Calculated properties

CaO$_{4}$Sc$_{2}$ (Cmcm), substitutional Cd on the Ca site (CdCa), 1 in every 6 substituted
functional: r2SCAN
energy of substitution: 4.3 eV

Al$_{3}$Pd$_{3}$PtSi (R3), substitutional Ag on the Pt site (AgPt), 1 in every 4 substituted
functional: PBEsol
energy of substitution: 2.2 eV

Al$_{3}$Ge$_{2}$La (P6$_{3}$/mmc), substitutional Cd on the Al site (CdAl) (7-fold site), 1 in every 18 substituted
functional: optPBE-vdW
remark: doubtful: it includes the strain energy of another functional's geometry
energy of substitution: 0.5 eV

Ca$_{6}$GaMg (C2/m), substitutional Zn on the Ga site (ZnGa), 1 in every 4 substituted
functional: mBEEF
remark: doubtful: it includes the strain energy of another functional's geometry
energy of substitution: 0.6 eV